r2SCAN+rVV10 predicts that zinc-blende InAs [No. 216] has a lattice thermal conductivity in its best direction at 300 K by the Boltzmann equation in r2SCAN of 26.81 W/(m K) and a rise in the lattice thermal conductivity in r2SCAN with dispersion forces at 300 K with one isotope of each element of 0.2 %.
DFT-r2SCAN predicts that Cs4NbInP4 [No. 23] (temperature: 300) has a lattice thermal conductivity in its best direction at 300 K by the Boltzmann equation in r2SCAN of 0.95 W/(m K), a mean lattice thermal conductivity with one isotope of each element at 300 K by the Boltzmann equation in r2SCAN of 0.53 W/(m K), a share of the heat-carrying phonons' scattering that is by four-phonon collisions at 300 K by the Boltzmann equation in r2SCAN of 12.1 %, a free path beyond which half of the heat is carried at 300 K by the Boltzmann equation in r2SCAN of 4.1 nm, a lattice thermal conductivity along a at 300 K by the Boltzmann equation in r2SCAN of 0.34 W/(m K) and a lattice thermal conductivity along b at 300 K by the Boltzmann equation in r2SCAN of 0.28 W/(m K).
r2SCAN+rVV10 gives CuCdBe2AlTe5 [No. 1] (temperature: 300) a lattice thermal conductivity in its best direction at 300 K by the Boltzmann equation in r2SCAN of 7.47 W/(m K), a mean lattice thermal conductivity with one isotope of each element at 300 K by the Boltzmann equation in r2SCAN of 7.39 W/(m K), a share of the heat-carrying phonons' scattering that is by four-phonon collisions at 300 K by the Boltzmann equation in r2SCAN of 10.0 %, a free path beyond which half of the heat is carried at 300 K by the Boltzmann equation in r2SCAN of 274.8 nm, a lattice thermal conductivity along a at 300 K by the Boltzmann equation in r2SCAN of 7.17 W/(m K) and a lattice thermal conductivity along b at 300 K by the Boltzmann equation in r2SCAN of 7.23 W/(m K).
DFT-r2SCAN predicts that PdPtSe2 [No. 84] (temperature: 300, grain: 50) (remark: without scattering by electrons) has a lattice thermal conductivity in its best direction at 300 K by the Boltzmann equation in r2SCAN of 11.77 W/(m K), a mean lattice thermal conductivity with one isotope of each element at 300 K by the Boltzmann equation in r2SCAN of 11.57 W/(m K), a lattice thermal conductivity along a at 300 K by the Boltzmann equation in r2SCAN of 11.77 W/(m K), a lattice thermal conductivity along b at 300 K by the Boltzmann equation in r2SCAN of 11.77 W/(m K) and a lattice thermal conductivity along c at 300 K by the Boltzmann equation in r2SCAN of 10.59 W/(m K).
DFT-r2SCAN predicts that FeAl2N3 [No. 119] (temperature: 300) (remark: without scattering by spins) has a lattice thermal conductivity in its best direction at 300 K by the Boltzmann equation in r2SCAN of 140.83 W/(m K), a mean lattice thermal conductivity with one isotope of each element at 300 K by the Boltzmann equation in r2SCAN of 126.91 W/(m K), a lattice thermal conductivity along a at 300 K by the Boltzmann equation in r2SCAN of 140.83 W/(m K), a lattice thermal conductivity along b at 300 K by the Boltzmann equation in r2SCAN of 140.83 W/(m K) and a lattice thermal conductivity along c at 300 K by the Boltzmann equation in r2SCAN of 92.80 W/(m K).
r2SCAN+rVV10 predicts that Ag2Ti2VO6(PO4) [No. 33] (temperature: 300) has a lattice thermal conductivity in its best direction at 300 K by the Boltzmann equation in r2SCAN of 1.08 W/(m K), a mean lattice thermal conductivity with one isotope of each element at 300 K by the Boltzmann equation in r2SCAN of 1.00 W/(m K), a share of the heat-carrying phonons' scattering that is by four-phonon collisions at 300 K by the Boltzmann equation in r2SCAN of 15.2 %, a free path beyond which half of the heat is carried at 300 K by the Boltzmann equation in r2SCAN of 0.9 nm, a lattice thermal conductivity along a at 300 K by the Boltzmann equation in r2SCAN of 0.85 W/(m K) and a lattice thermal conductivity along b at 300 K by the Boltzmann equation in r2SCAN of 1.08 W/(m K).
DFT-r2SCAN predicts that Na2Cd3SnO6 [No. 70] (temperature: 300) has a lattice thermal conductivity in its best direction at 300 K by the Boltzmann equation in r2SCAN of 3.33 W/(m K), a mean lattice thermal conductivity with one isotope of each element at 300 K by the Boltzmann equation in r2SCAN of 2.74 W/(m K), a share of the heat-carrying phonons' scattering that is by four-phonon collisions at 300 K by the Boltzmann equation in r2SCAN of 14.0 %, a free path beyond which half of the heat is carried at 300 K by the Boltzmann equation in r2SCAN of 30.3 nm, a lattice thermal conductivity along a at 300 K by the Boltzmann equation in r2SCAN of 2.63 W/(m K) and a lattice thermal conductivity along b at 300 K by the Boltzmann equation in r2SCAN of 3.33 W/(m K).
DFT-r2SCAN gives monoclinic La2Ti2O7 a lattice thermal conductivity in its best direction at 300 K by the Boltzmann equation in r2SCAN of 2.36 W/(m K).
r2SCAN+rVV10 gives ordered Mg0.5Hg0.5SnP2 [No. 82] a lattice thermal conductivity in its best direction at 300 K by the Boltzmann equation in r2SCAN of 4.81 W/(m K).
DFT-r2SCAN predicts that La2ScAlO6 [No. 14] (temperature: 300) has a lattice thermal conductivity in its best direction at 300 K by the Boltzmann equation in r2SCAN of 5.32 W/(m K), a mean lattice thermal conductivity with one isotope of each element at 300 K by the Boltzmann equation in r2SCAN of 4.70 W/(m K), a share of the heat-carrying phonons' scattering that is by four-phonon collisions at 300 K by the Boltzmann equation in r2SCAN of 7.4 %, a free path beyond which half of the heat is carried at 300 K by the Boltzmann equation in r2SCAN of 37.7 nm, a lattice thermal conductivity along a at 300 K by the Boltzmann equation in r2SCAN of 5.31 W/(m K) and a lattice thermal conductivity along b at 300 K by the Boltzmann equation in r2SCAN of 4.75 W/(m K).
DFT-r2SCAN gives SmYbHf2Si8C3N11 [No. 1] a lattice thermal conductivity in its best direction at 300 K by the Boltzmann equation in r2SCAN of 2.05 W/(m K).
DFT-r2SCAN predicts that BaHf(BO3)2 [No. 148] (temperature: 300) has a lattice thermal conductivity in its best direction at 300 K by the Boltzmann equation in r2SCAN of 2.72 W/(m K), a mean lattice thermal conductivity with one isotope of each element at 300 K by the Boltzmann equation in r2SCAN of 2.27 W/(m K), a share of the heat-carrying phonons' scattering that is by four-phonon collisions at 300 K by the Boltzmann equation in r2SCAN of 31.7 %, a free path beyond which half of the heat is carried at 300 K by the Boltzmann equation in r2SCAN of 5.8 nm, a lattice thermal conductivity along a at 300 K by the Boltzmann equation in r2SCAN of 2.72 W/(m K) and a lattice thermal conductivity along b at 300 K by the Boltzmann equation in r2SCAN of 2.72 W/(m K).